{"compound": "bare Ru(0001)", "system": "surface Ru atom (bonded to 9 Ru, and to Nb of the adsorbate; 0.1 Å below the adsorbate-free surface's top heavy atom) beside intact adsorbed NbCl5, coverage 0.99 per nm²", "method": "r2SCAN ΔSCF on r2SCAN+rVV10 geometries", "remark": "its lab check passed, but had no case like this", "Ru 3d5/2 core-level binding energy relative to EF (calibrated against one experimental peak) [eV]": 279.63, "Ru 3d5/2 binding energy shift relative to the substrate peak [eV]": -0.36, "ΔBE_initial(Ru 3d5/2) vs. substrate peak [eV]": -0.41, "screening component of the substrate-referenced ruthenium 3d5/2 binding-energy shift [eV]": 0.05}
{"compound": "clean RuAl(110)", "system": "surface Ru atom (bonded to H, 6 Al and 4 Ru, and to 2 C and Pt of the adsorbate; 0.5 Å above the adsorbate-free surface's top heavy atom) beside intact adsorbed Pt(MeCp)Me3, coverage 1.00 per nm²", "method": "PBEsol ΔSCF on r2SCAN+rVV10 geometries", "remark": "its lab check passed, but had no case like this; partly dissociated, with a bond stretched by over 18%; its calibration, in a metal, may not carry over; at best metastable, as a reacted form is lower", "Ru 3d5/2 core-level binding energy relative to EF (calibrated against one experimental peak) [eV]": 279.37}